compound, symmetry, system, method, remark, result, expt.
orthorhombic CrMn₅GaGe (chromium manganese gallium germanide), Amm2, -, MACE-MPA-0 (machine-learned potential), doubtful: it relaxed to a cell whose proportions differ from the given one's by over 8%, formation energy per atom -0.08 eV/atom, -
hexagonal CsMnZn₃F₉ (cesium manganese zinc fluoride), P-6c2, -, PBE+U, -, magnetic moment per atom 0.36 μ_B/atom, -
Ba2MnNiO6, P4/mmm, -, DFT-PBEsol, -, magnetic moment per atom 0.42 μ_B/atom, -
hexagonal iron diboride (FeB₂), P6/mmm, -1.2% [0001] uniaxial strain, DFT-PBEsol, -, average transverse strain 0.339 %, -
cubic KNaSbNbO₆, F-43m, "under biaxial strain of +3% in the (110) plane, other dimensions fixed", HSE06@PBE, -, theoretical minimum vertical band gap 3.406 eV, -
tetragonal copper cobalt tin sulfide (Cu₂CoSnS₄), I-42m, -, DFT-PBEsol, not the ground state, magnetic moment per atom 0.33 μ_B/atom, -
WFe2Al, I4/mmm, -, EAM (force field), doubtful, ΘD (elastic) 354.1 K, -
InCl3, R-3c, -, DFT (r2SCAN), -, crystal density 3.718 g/cm³; average nearest-neighbor distance 2.541 angstrom; a-axis lattice constant 6.293 angstrom; lattice constant c 17.28 angstrom; avg. NN distance at the Cl site (2 neighbors) 2.541 angstrom, InCl3 (C2/m): density 3.45 g/cm³
hexagonal MoReS₂Se₂, P-6m2, "(0001) biaxial strain, ε = +1.5%", DFT (LDA), -, density of states within about 0.2 eV of the Fermi energy 0.598 states/eV per atom, -
trigonal HfNbCr₂Al₂C₂, P3m1, -, DFT (LDA), -, density of states within about 0.2 eV of the Fermi energy 0.505 states/eV per atom, -
tetragonal CoNiAl₂ intermetallic, P4/mmm, -, DFT (LDA), -, density of states within about 0.2 eV of the Fermi energy 0.676 states/eV per atom; average Fermi velocity 3.336 10⁵ m/s; max. atomic spin moment ms 0.000 μ_B, -
cubic TiMoCo₄ intermetallic, F-43m, +1% [111] uniaxial strain, DFT-PBEsol, -, theoretical energy gap 0.00 eV, -
orthorhombic TiV₂NbO₈ (titanium vanadium niobium oxide), Cmm2, "[001], [100] shear strain component = +1.5%", DFT-PBE, -, average nearest-neighbor distance 1.920 angstrom; minimum first-shell distance around Ti 1.924 angstrom; longest Ti bond length in the first coordination shell 2.063 angstrom, -
Hg2Cd2SeTe3, Pmmm, -, DFT (LDA), doubtful, density of states within about 0.2 eV of the Fermi energy 0.421 states/eV per atom, -
trigonal CdZn₅O₆ (cadmium zinc oxide), P3m1, -, HSE06@PBE, -, theoretical energy gap 1.72 eV, -
monoclinic NbWS₄ (niobium tungsten sulfide), Cm, "(100) biaxial strain, ε = -2.4%", optB88-vdW, -, density of states within about 0.2 eV of the Fermi energy 0.484 states/eV per atom, -